Formula & Space group & System & Method & Remark & Specific surface energy [J m-2] \\
\hline
orthorhombic Li2CuSnBS5(401) slab & C222_1 & - & r2SCAN meta-GGA & - & 0.34 \\
orthorhombic YGaN2(210) slab & Pna2_1 & - & r2SCAN meta-GGA & - & 1.39 \\
monoclinic Lu12Zr11PO41N(110) slab & Cm & - & r2SCAN meta-GGA & - & 1.28 \\
Mg3BSb3 & P63/m & (10-10) surface & r2SCAN+rVV10 & - & 0.38 \\
tetragonal La2Zn2O2Te2Se(001) slab & I-4m2 & different surface termination & r2SCAN meta-GGA & may be polar & 1.48 \\
hexagonal HfTa2AlB4(0001) slab & P6_3/mmc & - & r2SCAN meta-GGA & - & 2.57 \\
CuScSi2O6 & C2/c & (110) surface & r2SCAN meta-GGA & - & 0.82 \\
orthorhombic samarium dioxycarbonate(010) slab & Cmcm & - & r2SCAN meta-GGA & - & 0.86 \\
α-cobalt(II) metavanadate(201) slab & C2/m & - & r2SCAN+U+rVV10 & - & 0.79 \\
orthorhombic K2Li2CuGaSe4(001) slab & Ibam & - & r2SCAN meta-GGA & - & 0.27 \\
La4Te3S3 & Pmc21 & (130) surface & r2SCAN+rVV10 & - & 0.72 \\
Zn3V2O8 & P4332 & (100) surface & r2SCAN meta-GGA & may be polar & 1.00 \\
monoclinic Na2SnSe2S(131) slab & C2/m & - & r2SCAN meta-GGA & - & 0.29 \\
orthorhombic SrLa3Cr2Ru2O12(001) slab & Pmc2_1 & - & r2SCAN meta-GGA & - & 1.45 \\
triclinic SnGe5(-111) slab & P-1 & - & r2SCAN+rVV10 & - & 1.13 \\
Rb7LiPb8O12 & P1 & (010) surface & r2SCAN meta-GGA & - & 0.35 \\
cubic Sr4Ti3GeO12(211) slab & Im-3m & - & r2SCAN meta-GGA & may be polar & 2.17 \\
monoclinic Li4Sc3Zr7Ir8Cu3Sn6Sb4(201) slab & Cm & - & r2SCAN meta-GGA & may be polar & 1.55 \\
Sr3HfTiGeO9 & P3m1 & (01-12) surface & r2SCAN meta-GGA & - & 1.24 \\
Sr2ZnTaO5F & Pc & (011) surface & r2SCAN meta-GGA & - & 1.04 \\
Cu2AuPS4 & I-42m & (101) surface & r2SCAN+rVV10 & perhaps lowered by a distortion & 0.52 \\
tetragonal Ca4MgSn3(211) slab & I4/mcm & different surface termination & r2SCAN meta-GGA & - & 0.78 \\
Ag8C31N24S & P1 & (-111) surface & r2SCAN+D4 & - & 0.25 \\
SiB3 & Imma & (301) surface & r2SCAN meta-GGA & may be polar & 2.28 \\